DFT results

When the band of the O-H stretch of hydrogen-bonded OH bonded to Si (the higher in wavenumber of 2 such; one mode per cell) at the reacting site before the step O-H* + SiMe3(OMe) → O-SiMe2(OMe)* + CH4 on a-SiO2 terminated by OH at an areal density of 4.1 nm⁻² (slab model with a cell area of 1.5 nm²) is calculated with r2SCAN+rVV10 (remark: such values missed their lab check in r2SCAN+rVV10; one small patch, and a learned potential made the glass), the harmonic frequency is 3609 cm^-1 and the harmonic vibrational frequency upon H-to-D isotopic substitution is 2627 cm^-1.